At the transition-state theory on HSE06-D3(BJ)//r2SCAN+rVV10 with a ωB97M-V cluster correction level, the etch step (*O)3TiF + HF(g) + H2O(g) → (*O)2TiF2···*OH + H2O(g) (HF adding across the Ti-O back bond, with H2O as the proton's relay; Ti in place of the reacting Si atom) on single-silanol-terminated (101) surface of α-cristobalite SiO₂ with a hydroxyl density of 4.9 nm⁻² (A_cell = 1.63 nm²) (remark: r2SCAN+rVV10 missed its lab check on barriers; a lower adsorbed state, with the proton already passed, may exist; the products lie above the transition state) shows a log base 10 of the per-second reaction rate constant of the adsorbed species at 25 °C of 8.2, a log base 10 of the per-second reaction rate constant of the adsorbed species at 250 °C of 10.0 and a log base 10 of the per-second reaction rate constant of the adsorbed species at 600 °C of 11.0.